* bare Ir(100), recoil ejection of Ir from the surface, kick along the outward normal to the Ir atom, which has 8 Ir-Ir bonds to the surface and is outermost, 1.18 nm² cell at 0 K, one trajectory after a recoil of 9.032 eV: r2SCAN molecular dynamics potential energy gained by the system at time 187.58 fs 7.74 eV, potential energy gained by the system at time 247.58 fs 7.91 eV
* MoS$_{2}$ monolayer after addition of O at an areal density of 5.7 per square nanometre, recoil ejection of SO3 from the surface, kick along the outward normal to the group SO3 as a whole with ligands that it shared with its neighbours, which has 1 S-Mo, 1 S-O and 1 O-Mo bonds to the surface and whose S lies 1.18 Å below the highest atom, 1.40 nm² cell at 0 K, one trajectory after a recoil of 3.903 eV: r2SCAN molecular dynamics (remark: may be off, as the trajectory didn't conserve energy well) potential energy gained by the system at time 19.75 fs 1.02 eV, potential energy gained by the system at time 43.72 fs 1.48 eV, potential energy gained by the system at time 79.5 fs 1.76 eV, potential energy gained by the system at time 118.5 fs 2.27 eV, potential energy gained by the system at time 160.49 fs 2.38 eV
* H/W(110) at a coverage of 10.6 atoms/nm², recoil ejection of H from the surface, T = 0 K, cell area A = 0.85 nm², E$_{recoil}$ = 3.454 eV, outward and ⊥ surface, outermost H bound to 3 substrate W atoms, single trajectory: r2SCAN molecular dynamics potential energy gained by the system at time 2.15 fs 0.56 eV, potential energy gained by the system at time 4.65 fs 1.61 eV, potential energy gained by the system at time 7.95 fs 2.54 eV, potential energy gained by the system at time 12.65 fs 2.95 eV, potential energy gained by the system at time 18.82 fs 3.12 eV
* reconstructed amorphous Al$_{2}$O$_{3}$ with OH, plus 5.4 HF per nm², recoil ejection of H2O from the surface, 1.136 eV recoil of H$_{2}$O as a whole along the outward surface normal, no covalent bonds to the surface, O 0.96 Å below the highest atom, 1.11 nm² cell, 0 K, single trajectory: r2SCAN molecular dynamics (remark: may be off, as the trajectory didn't conserve energy well; a learned potential made the glass) potential energy gained by the system at time 155.8 fs 0.93 eV
* (100) face of MgO with no adsorbed species, one impact of a neutral 25 eV Ar atom, at normal incidence onto a 0 K slab, trajectory passing 0.62 Å from O and 1.48 Å from Mg, both at the top, depths measured from the host's highest atom, positive downward, negative above: r2SCAN molecular dynamics (remark: the total energy wasn't well conserved; one trajectory, not a mean) potential energy gained by the system at time 1.2 fs -0.03 eV, potential energy gained by the system at time 7.1 fs -0.01 eV, potential energy gained by the system at time 13 fs 0.40 eV, potential energy gained by the system at time 19.1 fs 3.14 eV, potential energy gained by the system at time 26.1 fs 9.47 eV, potential energy gained by the system at time 42.1 fs 14.80 eV
* rearranged form of amorphous HfO2 with F, then modified (added HF: 0.8 per nm²), recoil ejection of OH from the surface, recoil: 11.13 eV to whole OH, direction: outward normal, O-Hf bonds to surface: 2, depth of group's O below highest atom: 2.52 Å, cell: 1.19 nm², temperature: 0 K, one trajectory: r2SCAN molecular dynamics (remark: a learned potential made the glass) potential energy gained by the system at time 4.75 fs 0.65 eV, potential energy gained by the system at time 9.24 fs 1.99 eV, potential energy gained by the system at time 15.04 fs 4.16 eV, potential energy gained by the system at time 21.6 fs 5.55 eV, potential energy gained by the system at time 29.87 fs 5.90 eV, potential energy gained by the system at time 40.35 fs 6.45 eV
* initially bare monoclinic ZrO2(-111), then modified (O replaced by 2 Cl: 3.0 per nm²), recoil ejection of ZrCl from the surface, kick along the outward normal to the group ZrCl as a whole with ligands that it shared with its neighbours, which has 4 Zr-O, 1 Zr-Cl and 1 Cl-Zr bonds to the surface and whose Zr lies 2.35 Å below the highest atom, 1.33 nm² cell at 0 K, one trajectory after a recoil of 21.91 eV: r2SCAN molecular dynamics potential energy gained by the system at time 89.89 fs 12.48 eV, potential energy gained by the system at time 112.39 fs 13.07 eV, potential energy gained by the system at time 136.26 fs 13.87 eV, potential energy gained by the system at time 173.95 fs 16.53 eV, potential energy gained by the system at time 224.61 fs 16.28 eV, potential energy gained by the system at time 302.43 fs 15.34 eV
* Mo(110) with 0.5 ML O in threefold hollows, (2×1), one impact of a neutral 50 eV Ar atom, normally incident, aimed 0.72 Å from O at height 1.1 Å and 0.97 Å from Mo at depth 0.1 Å, substrate temperature 0 K, depths relative to the highest substrate atom, negative above it: r2SCAN molecular dynamics (remark: one trajectory, not a mean) potential energy gained by the system at time 0.8 fs -0.02 eV, potential energy gained by the system at time 5 fs 0.13 eV, potential energy gained by the system at time 9.2 fs 1.65 eV, potential energy gained by the system at time 13.6 fs 8.17 eV, potential energy gained by the system at time 18.5 fs 15.70 eV, potential energy gained by the system at time 26 fs 32.42 eV
* reconstructed amorphous SiO$_{2}$ with OH, plus 1.4 HCl per nm², recoil ejection of H2O from the surface, 1.096 eV recoil of H$_{2}$O as a whole along the outward surface normal, no covalent bonds to the surface, O 2.30 Å below the highest atom, 1.45 nm² cell, 0 K, single trajectory: r2SCAN molecular dynamics (remark: may be off, as the trajectory didn't conserve energy well; a learned potential made the glass) potential energy gained by the system at time 128.91 fs 0.73 eV, potential energy gained by the system at time 155.91 fs 0.81 eV
* Si(111):H (one H per top Si atom) after exchange of 5.2 H per nm² for Br, one impact of a neutral 25 eV Ar atom, along the normal, straight-in line passing 0.73 Å from Br (z = +2.2 Å) and 0.72 Å from Si (z = 0), z from the top, slab at 0 K, depth convention positive below the host's highest atom: r2SCAN molecular dynamics (remark: one trajectory, not a mean) potential energy gained by the system at time 39.4 fs 3.96 eV, potential energy gained by the system at time 49.8 fs 5.71 eV, potential energy gained by the system at time 62.9 fs 6.65 eV, potential energy gained by the system at time 76.1 fs 7.64 eV, potential energy gained by the system at time 87.1 fs 9.43 eV, potential energy gained by the system at time 98.1 fs 10.95 eV
* bare (111) face of Cu, one impact of a neutral 50 eV Ar atom, projectile launched 55° from the normal, aimed to miss one top-layer copper atom by 1.03 Å and another by 1.82 Å, 0 K substrate, depths taken from the highest host atom, negative above it: r2SCAN molecular dynamics (remark: one trajectory, not a mean) potential energy gained by the system at time 100.5 fs 8.01 eV, potential energy gained by the system at time 146.4 fs 5.51 eV, potential energy gained by the system at time 188.2 fs 3.95 eV
* mixed NH$_{2}$/NH$_{3}$-terminated AlN(0001), 3:1 NH$_{2}$:NH$_{3}$ over the top Al atoms, one impact of a neutral 25 eV Ar atom, θ = 0°, aim point 0.1 Å from the topmost Al atom, impact parameters 0.75 Å to H at 0.6 Å above the top and 0.90 Å to H at 0.5 Å above the top, T = 0 K, depth positive below the host's topmost atom and negative above: r2SCAN molecular dynamics (remark: the total energy wasn't well conserved; one trajectory, not a mean) potential energy gained by the system at time 96.9 fs 14.53 eV, potential energy gained by the system at time 127.6 fs 12.65 eV, potential energy gained by the system at time 150.6 fs 11.55 eV, potential energy gained by the system at time 187.1 fs 8.88 eV, potential energy gained by the system at time 203.1 fs 9.67 eV, potential energy gained by the system at time 243.5 fs 7.88 eV
* initially clean asymmetric-dimer Ge(100)-p(2×2) with HCl added to a coverage of 3.1 × 10¹⁴ cm⁻², recoil ejection of H from the surface, 3.32 eV primary knock-on atom H, 0.52 Å deeper than the outermost atom, 1 H–Ge bond to the slab, directed along the normal toward vacuum, 1.28 nm² cell, 0 K, one simulation: r2SCAN molecular dynamics potential energy gained by the system at time 2.27 fs 1.06 eV, potential energy gained by the system at time 5.33 fs 2.32 eV, potential energy gained by the system at time 9.97 fs 2.84 eV, potential energy gained by the system at time 16.59 fs 3.04 eV
* fluorinated bixbyite Y2O3(111), with 9.3 F per nm², recoil ejection of O from the surface, single recoil event of 10.97 eV, O knocked outward at 0° to the surface normal, starting 0.35 Å below the highest atom, 3 O-Y bonds to the substrate, 1.94 nm² supercell at 0 K: r2SCAN molecular dynamics potential energy gained by the system at time 50.41 fs 8.87 eV, potential energy gained by the system at time 62.06 fs 9.10 eV
* rearranged form of amorphous InGaZnO4 with OH, then modified (OH replaced by Cl: 3.4 per nm²), recoil ejection of Zn from the surface, kick along the outward normal to the Zn atom, which has 3 Zn-O and 1 Zn-Cl bonds to the surface and lies 1.79 Å below the highest atom, 1.16 nm² cell at 0 K, one trajectory after a recoil of 14.59 eV: r2SCAN molecular dynamics (remark: a learned potential made the glass) potential energy gained by the system at time 192.41 fs 10.77 eV
* O-modified TiN(100) (N → 2 O, 2.8 per nm²), initially bare, recoil ejection of TiO3 from the surface, 19.26 eV recoil along the outward surface normal applied to TiO$_{3}$ as a unit, bridging ligands included, 3 Ti-N and 8 O-Ti surface bonds, Ti 1.64 Å beneath the topmost atom, 0.71 nm² supercell, T = 0 K, single MD trajectory: r2SCAN molecular dynamics potential energy gained by the system at time 98.7 fs 15.30 eV, potential energy gained by the system at time 127.68 fs 16.70 eV, potential energy gained by the system at time 161.36 fs 16.66 eV
* O/Ru(0001) at a coverage of 5.3 atoms/nm², recoil ejection of Ru from the surface, outward normal kick of 11.19 eV, Ru site with 9 Ru-Ru and 2 Ru-O bonds to the surface, 1.21 Å down from the uppermost atom, 0.76 nm² surface cell at 0 K, one trajectory: r2SCAN molecular dynamics potential energy gained by the system at time 13.1 fs 1.64 eV, potential energy gained by the system at time 24.27 fs 2.44 eV, potential energy gained by the system at time 38.78 fs 4.14 eV, potential energy gained by the system at time 51.82 fs 5.19 eV, potential energy gained by the system at time 69.2 fs 6.10 eV, potential energy gained by the system at time 87.2 fs 6.96 eV
* bare monoclinic WO$_{3}$(001) slab, recoil ejection of O from the surface, PKA: outermost O with 1 O–W bond to the surface, E$_{PKA}$ = 8.301 eV, direction: outward normal, cell: 1.08 nm², temperature: 0 K, one trajectory: r2SCAN molecular dynamics potential energy gained by the system at time 5.83 fs 3.36 eV, potential energy gained by the system at time 14.12 fs 5.88 eV, potential energy gained by the system at time 26.5 fs 7.00 eV, potential energy gained by the system at time 43.75 fs 7.19 eV
* rearranged form of amorphous Si3N4 with NH2 and NH, one impact of a neutral 35 eV Ar atom, incident along the normal, aimed at a point 0.1 Å from the highest Si atom, on a line that passes 0.60 Å from H 0.7 Å above the top and 0.66 Å from N at the top, slab at 0 K, depths below the host's highest atom, negative above it: r2SCAN molecular dynamics (remark: the total energy wasn't well conserved; one trajectory, not a mean; a learned potential made the glass) potential energy gained by the system at time 30.4 fs 5.56 eV, potential energy gained by the system at time 40.7 fs 17.56 eV, potential energy gained by the system at time 63.2 fs 24.83 eV, potential energy gained by the system at time 101.8 fs 22.66 eV, potential energy gained by the system at time 171.1 fs 17.51 eV, potential energy gained by the system at time 200.7 fs 17.83 eV
* initially bare wurtzite ZnO(10-10), then modified (O replaced by 2 F: 4.5 per nm²), recoil ejection of ZnF from the surface, kick along the outward normal to the group ZnF as a whole with ligands that it shared with its neighbours, which has 1 Zn-O, 4 Zn-F and 1 F-Zn bonds to the surface and whose Zn lies 0.88 Å below the highest atom, 1.34 nm² cell at 0 K, one trajectory after a recoil of 7.219 eV: r2SCAN molecular dynamics (remark: may be off, as the trajectory didn't conserve energy well) potential energy gained by the system at time 129.2 fs 3.98 eV, potential energy gained by the system at time 164.12 fs 4.56 eV, potential energy gained by the system at time 199.18 fs 5.46 eV, potential energy gained by the system at time 235.18 fs 5.47 eV
* (2×1)-reconstructed Si$_{0.5}$Ge$_{0.5}$(100) surface with every dimer atom capped by a single H, recoil ejection of Ge from the surface, outward normal kick of 11.21 eV, Ge site with 3 Ge-Ge and 1 Ge-Si bonds to the surface, 2.66 Å down from the uppermost atom, 1.22 nm² surface cell at 0 K, one trajectory: r2SCAN molecular dynamics potential energy gained by the system at time 9.7 fs 1.21 eV, potential energy gained by the system at time 20.75 fs 2.80 eV, potential energy gained by the system at time 32.67 fs 3.42 eV, potential energy gained by the system at time 43.49 fs 3.91 eV, potential energy gained by the system at time 56.69 fs 4.66 eV, potential energy gained by the system at time 72.09 fs 5.55 eV
* F/H-terminated GaN(10$\bar{1}$0) surface, with one F atop every topmost Ga and one H atop every topmost N, recoil ejection of H from the surface, 5.469 eV primary knock-on atom H, 0.65 Å deeper than the outermost atom, 1 H–N bond to the slab, directed along the normal toward vacuum, 0.99 nm² cell, 0 K, one simulation: r2SCAN molecular dynamics potential energy gained by the system at time 1.79 fs 2.05 eV, potential energy gained by the system at time 4.33 fs 4.06 eV, potential energy gained by the system at time 8.36 fs 4.85 eV, potential energy gained by the system at time 14.17 fs 5.14 eV, potential energy gained by the system at time 21.49 fs 5.19 eV
* single-layer WSe$_{2}$ nanosheet, one impact of a neutral 25 eV Ar atom, normal impact, line of incidence missing the top Se by 0.51 Å and the W 1.7 Å below the top by 1.48 Å, substrate at 0 K, z measured downward from the highest host atom, z < 0 above: r2SCAN molecular dynamics (remark: one trajectory, not a mean) potential energy gained by the system at time 42.4 fs 11.21 eV, potential energy gained by the system at time 54.7 fs 11.87 eV, potential energy gained by the system at time 66.8 fs 7.60 eV, potential energy gained by the system at time 78.3 fs 6.86 eV, potential energy gained by the system at time 89.5 fs 8.13 eV, potential energy gained by the system at time 100.7 fs 10.00 eV
* rearranged form of fluorinated β-Ga2O3(010), with terminal F and bridging F, recoil ejection of O from the surface, single recoil event of 11.9 eV, O knocked outward at 0° to the surface normal, starting 3.01 Å below the highest atom, 4 O-Ga bonds to the substrate, 1.37 nm² supercell at 0 K: r2SCAN molecular dynamics potential energy gained by the system at time 62.15 fs 8.82 eV, potential energy gained by the system at time 74.59 fs 8.96 eV, potential energy gained by the system at time 89.99 fs 9.55 eV